formula	space group	functional	B_0 [GPa]
Ta10W	C2/m	PBEsol	216